{"formula": "Fr3MoH8", "sg": "I-42m", "xc": "r²SCAN", "conduction-band effective mass [mₑ]": 1.30}
{"formula": "gamma-trisilicon tetranitride", "sg": "Fd-3m, No. 227", "measured": "bulk modulus = 300 GPa (γ (cubic spinel), polycrystal)", "xc": "r²SCAN", "band-gap shift per unit pressure [meV/GPa]": 13.6, "theoretical band gap volume deformation potential [eV]": -4.37, "theoretical derivative of the smallest direct gap with respect to ln V [eV]": -4.08, "bulk modulus (K) [GPa]": 322}
{"formula": "Ga2 Mg6 Ru1", "sg": "P-62m, No. 189", "xc": "r²SCAN", "absorption cross section per unit volume of a small sphere in water from 400 to 700 nm [μm²/μm³]": 12, "absorption cross section per unit volume of a small sphere in water from 700 to 1350 nm [μm²/μm³]": 3.2}
{"formula": "YbAuAl", "sg": "Pnma", "xc": "r²SCAN", "cell volume per atom [Å^3/atom]": 20.6}
{"formula": "B6 Ca3 Ir8", "sg": "Fmmm, No. 69", "xc": "r²SCAN", "interband imaginary permittivity ε″ at 0.5 eV": 31, "interband imaginary permittivity ε″ at 0.75 eV": 23, "interband imaginary permittivity ε″ at 1 eV": 22, "interband imaginary permittivity ε″ at 1.25 eV": 20, "interband imaginary permittivity ε″ at 1.5 eV": 21, "interband imaginary permittivity ε″ at 2 eV": 19}
{"formula": "Nb5 Zn1", "sg": "P4/mmm, No. 123", "xc": "r²SCAN", "CIE L*": 83, "CIELAB a*": 0.00, "yellowness (b*)": 5, "C* value in CIELAB color space": 5}
{"formula": "EuGdAlO4", "sg": "I4mm", "xc": "r²SCAN", "Eu atomic magnetic moment μ(Eu) [μB]": -6.58, "Gd atomic magnetic moment μ(Gd) [μB]": 6.81}
{"formula": "Ge4 Lu3", "sg": "Cmcm, No. 63", "xc": "r²SCAN", "Ge 4p orbital occupancy per atom": 2.8, "band center ε_4p − E_F of occupied Ge states [eV]": -2.95}
{"formula": "C7H6NNaO3S2", "sg": "P212121, No. 19", "xc": "r²SCAN+rVV10", "stiffness coefficient c44 [GPa]": 11.2, "stiffness coefficient c55 [GPa]": 7.1, "stiffness coefficient c66 [GPa]": 12.0}
{"formula": "Ca1 La3 Rh8", "sg": "R3m, No. 160", "xc": "r²SCAN", "R at λ = 450 nm [%]": 51, "R at λ = 550 nm [%]": 59, "R at λ = 633 nm [%]": 66, "R at λ = 650 nm [%]": 67}
{"formula": "Fe1 Si1 Y1", "sg": "P4/nmm, No. 129", "xc": "r²SCAN", "Y 4d orbital occupancy per atom": 2.2, "band center ε_4d − E_F of occupied Y states [eV]": -2.14, "Fe 3d orbital occupancy per atom": 6.7, "band center ε_3d − E_F of occupied Fe states [eV]": -2.80, "Si 3p orbital occupancy per atom": 3.3, "band center ε_3p − E_F of occupied Si states [eV]": -2.77}
{"formula": "Mg3 N6 Ti1 Zr2", "sg": "C2/m, No. 12", "xc": "r²SCAN", "bulk modulus B_0 [GPa]": 196}
{"formula": "CoHPO3·H2O", "sg": "Pca21, No. 29", "xc": "r²SCAN+U+rVV10", "net magnetization [μB per atom]": 0.00}
{"formula": "Rh3Zn2Si", "sg": "Cmmm", "xc": "r²SCAN", "product of resistivity and electron mean free path along the least favourable axis [×10⁻¹⁶ Ω m²]": 18.5}
{"formula": "AcAgOS", "sg": "P4/nmm", "xc": "r²SCAN", "Ag 4d orbital occupancy per atom": 9.8, "Ag 4d-band center vs. VBM (occupied states) [eV]": -3.52, "Ac 6d orbital occupancy per atom": 1.2, "Ac 6d-band center vs. VBM (occupied states) [eV]": -2.83, "Ac 5f orbital occupancy per atom": 0.4, "Ac 5f-band center vs. VBM (occupied states) [eV]": -2.24}
{"formula": "ordered Ba0.5Sr0.5Fe2O4", "sg": "Cmc21, No. 36", "xc": "r²SCAN+U", "bulk-to-shear modulus ratio": 2.19, "compressional wave velocity [km/s]": 5.13, "shear wave velocity [km/s]": 2.73, "Debye sound velocity v_D [km/s]": 3.05, "θ_Debye [K]": 370, "minimum phonon thermal conductivity [W/m-K]": 0.98}